DFT results

Calculations on tetragonal SrY$_2$O$_2$ (#139) with r2SCAN+rVV10 yield a reflectance contrast between polarisations at 1550 nm of 42 points.